According to PBEsol, HfTl2Ga in Fmmm has a unit-cell edge length a of 5.862 Å, a b lattice parameter of 5.878 Å, a lattice parameter c of 9.804 Å, a density of 12.92 g/cc, a mean nearest-neighbour (NN) spacing of 2.931 Å and an average nearest-neighbor distance around Hf (CN = 12) of 3.119 Å. According to r2SCAN, a neutral missing manganese atom (v_Mn) (next to 11 Mn and 1 Si) in Mn8Si in I4/mmm (27-atom cell, Mn-rich growth conditions) (remark: doubtful: the cells may be in different spin or electronic states, so their differences needn't come from the stated change) has an E_form of -3.69 eV. At the PBEsol+DMFT level, a LaNiCuSi2(100) slab in P4/nmm (t_film = 4.1 Å) shows a largest screened d-shell local moment in the paramagnetic phase of 0.029 Bohr magnetons, a largest instantaneous d-shell moment m_inst of 1.005 Bohr magnetons and a ratio of the quasiparticle effective mass to the band mass of 1.045. According to PBEsol, substitutional B on the Zn site (site 2 of 2) in cadmium mercury zinc telluride CdHgZn2Te4 in R3m, rhombohedral (substituted fraction x = 1/8) has an energy of substitution of 3.28 eV.